formula  symmetry  case  theory  result
S3SeSr4  Pm-3m  -  DFT (LDA)  direction-averaged optical dielectric constant 5.154; polarization-averaged long-wavelength refractive index 2.270; birefringence Δn (ne − no) 0.000
GeSn  P63mc  P incorporated on the Ge sublattice (P_Ge), P doping level: 12.5%  DFT (r2SCAN)  lattice constant a 4.330 angstrom; length of lattice vector c 7.078 angstrom; ⟨dNN⟩ (dopant site, 4-fold coordination) 2.649 angstrom; relative change in volume per atom -0.347 %
In2PSb  P3m1  -  MACE-MPA-0 (machine-learned potential)  lowest Γ-point phonon frequency excluding acoustic modes (imaginary reported as negative) 45.98 cm^-1
Ga3PSb2(100) surface  Imm2  8.3 Å thick  DFT (PBEsol)  specific surface energy 0.59 J/m2